According to PBEsol, Sr2Ga2Si2PN5 [P1] has an electron effective mass m* of 0.40 mₑ. At the HSE06 level, InAl3PSb3 [Pmm2] shows an electron effective mass m* of 0.16 mₑ. According to TASK, K2AgI2Br [Immm] has an electron effective mass m* of 0.52 mₑ. At the r²SCAN level, BaPdTe [I4_1md] shows an electron effective mass m* of 0.15 mₑ. According to WC, LiHfPdGa [F-43m] has an electron effective mass m* of 1.01 mₑ. According to BLYP, Li3Zr3PdPt2Ga3 [Imm2] (remark: doubtful) has an electron effective mass m* of 1.46 mₑ. At the vdW-DF level, CsRb3S2 [P-4m2] shows an electron effective mass m* of 0.34 mₑ. At the LDA level, GaAl3Sb3As [Pmm2] (remark: doubtful) shows an electron effective mass m* of 0.15 mₑ. At the HSE06 level, ZrGe2S5Te [Cm] shows an electron effective mass m* of 0.45 mₑ. At the r²SCAN+rVV10 level, Mo4Se5Te3 [P3m1] shows an electron effective mass m* of 0.67 mₑ. According to r²SCAN+D4, AgBeAs [P6_3/mmc] has an electron effective mass m* of 0.19 mₑ. According to PBEsol, Mg4S3O5 [R3] (remark: doubtful) has an electron effective mass m* of 1.26 mₑ.